DFT-r2SCAN gives C_O in baddeleyite-type HfO2 (O site with Hf coordination number 3 and average bond distance 2.08 Å, supercell moment 0 μB for charge +4, 1 μB for charge +3, metastable atomic arrangement for charge +3) (remark: it has rearranged away from the named sites; such values missed their lab check) an emission FWHM at 0 K for electron capture in charge state +4 of 0.48 eV. DFT-r2SCAN predicts that the (H_i–V_Ga) defect complex in wurtzite GaN (P6_3mc, No. 186) (net spin moment: 2 μB for charge 0, 1 μB for charge -1) (remark: the spin is unsure; such values missed their lab check) has an emission FWHM at 0 K for electron capture in charge state 0 of 0.30 eV and a full width at half maximum of the emission band at 0 K for hole capture at charge -1 of 0.32 eV. HISS gives Pt_Si in β-Si3N4 (net spin moment: 1 μB for charge +1, 0 μB for charge 0) (remark: such values missed their lab check) an emission FWHM at 0 K for electron capture in charge state +1 of 0.51 eV. HISS predicts that Zn_Si in Si-I (net spin moment: 1 μB for charge -1, 0 μB for charge -2) (remark: this level is far from its measurements; such values missed their lab check) has an emission FWHM at 0 K for electron capture in charge state -1 of 0.18 eV and a full width at half maximum of the emission band at 0 K for hole capture at charge -2 of 0.15 eV. DFT-r2SCAN gives Ta_Si in 4H-SiC (Si(k) site, total magnetization 1 μ_B (q = 0) and 2 μ_B (q = -1)) (remark: one charge would lose its carrier to a band; such values missed their lab check) a full width at half maximum of the emission band at 0 K for hole capture at charge -1 of 0.30 eV. DFT-HSE06 predicts that Te_O in m-ZrO2 (O site with Zr coordination number 4 and average bond distance 2.21 Å, supercell moment 1 μB for charge +5, 0 μB for charge +4, metastable atomic arrangement for charge +4) (remark: it has rearranged away from the named sites; one charge is never the lowest (negative U); an unsure charge correction; such values missed their lab check) has an emission FWHM at 0 K for electron capture in charge state +5 of 0.45 eV.